Computed values

| crystal | symmetry | method | result |
|---|---|---|---|
| rhombohedral As2Mg3 | R32 | r²SCAN | magnetic moment 0.00 μB per atom |
| tetragonal N2NaV | P4/nmm | HSE06 with spin-orbit coupling | computed band gap 0.80 eV |